Computed values

At the r2SCAN+rVV10 level, the band of the bend of CH bonded to two C and Hf (mixed with the C-C stretch of CH bonded to two C and Hf; the 4th highest in wavenumber of 6 such; 2 modes per cell) at the reacting site after the step O-H* + O-Hf(C5H5)(NMe2)2* → (O)2Hf(C5H5)(NMe2)* + HNMe2 (earlier: HfCp(NMe2)3 binds at O-H and loses NMe2 as HNMe2) on amorphous SiO₂ surface carrying 4.1 × 10¹⁴ OH/cm² (simulation cell of 1.5 nm²) (remark: not checked against measurements; one small patch, and a learned potential made the glass; the product may have lower forms) shows an infrared intensity (per cell, field normal to the surface) of 33 km/mol.
At the PBEsol level, the band of the scissor of SiH2 bonded to C and Ge (one mode per cell) at the reacting site after the step SiH3CH3(g) → SiH2CH3* + H* (at neighbouring atoms of two dimers in one row (bare Ge and bare Ge)) on bare Si(001) slab with the (2×1) reconstruction (simulation cell of 2.4 nm²) (remark: not checked against measurements; the product may have lower forms) shows an infrared intensity (per cell, field normal to the surface) of 12 km/mol.
At the PBEsol level, the band of the N-H stretch of hydrogen-bonded NH bonded to two Si (2 modes per cell) at the reacting site after the step N-H* + SiMe2(NMe2)2 → N-SiMe(NMe2)2* + CH4 on β-Si3N4(0001) with 6.0 NH2 and 6.0 NH per nm² (1.5 nm² cell) (remark: not checked against measurements; the product may have lower forms; rough, from few k-points) shows an infrared intensity (per cell, summed over both in-plane directions) of 1400 km/mol.